Simulation summary

When rhombohedral KPd₂Se₃ (potassium palladium selenide) (R3̄m) is calculated with r²SCAN+rVV10, the static dielectric constant ε_0 is 14.